Calculated properties

Compound  Space group  Case  Functional  Remark  Result
cubic scandium oxide  Ia-3  nitrogen on the oxygen site (NO), in its lowest form at each charge  r2SCAN  not checked against measurements  relaxation volume of the defect with charge -1, electron chemical potential at the VBM 3.2 Å^3; relaxation volume of the defect with charge -1, electron chemical potential at the CBM 1.8 Å^3; minimum dE_f/dε over defect orientations for biaxial tensile strain in the (001) plane, q = -1, EF at the VBM -44 meV/%; biaxial strain coefficient of the defect formation energy ((001) plane, tensile positive), highest value over all orientations, charge state -1, Fermi energy at the valence-band edge -35 meV/%; strain derivative of the defect formation energy for uniaxial stress along [110] (tensile strain positive), charge state -1, EF at the VBM, minimum over defect orientations -24 meV/%; max. dE_f/dε over orientations (uniaxial stress ∥ [110], tensile ε > 0, q = -1, EF = E_VBM) -7 meV/%
gas-phase dissociation InMe(NH2)2⁻ → In(NH2)2⁻ + CH3  -  -  ωB97M-V//ωB97X-D3(BJ)  not checked against measurements  D(0 K) 1.24 eV
bare Cu(111) surface  -  reaction Ru(EtCp)2 → C14H17Ru* + H* (by C-H scission; Ru(EtCp)2 = bis(ethylcyclopentadienyl)ruthenium) at a full inhibitor layer of pyrrole (bound by pyrrole → C4H4N* + ½ H2; 4.0 per nm²), less one molecule per cell,, 1.48 nm² cell, gas at 10 Pa  transition-state theory on rev-vdW-DF2//r2SCAN+rVV10  not checked against measurements; assumes that the H is carried off; with estimated vibrations  log10 of the site-normalized net reaction rate in s⁻¹ at 150 °C, with competing channels neglected -8.6; log10 of the site-normalized net reaction rate in s⁻¹ at 250 °C, with competing channels neglected -7.1; log10 of the site-normalized net reaction rate in s⁻¹ at 350 °C, with competing channels neglected -6.0
gallium antimonide (GaSb)  F-43m  Ga-site B at the (111) ISF, charge 0  r2SCAN  -  Bader charge of B at the site nearest the fault plane -0.33 e; shortest interatomic distance from B at the site adjacent to the fault plane (closest site) 2.366 Å; boron Bader net charge away from the fault (bulk-like site) -0.33 e; shortest bond length of B in the bulk-like region away from the fault 2.371 Å; V_rel (far from the fault) -25.2 Å^3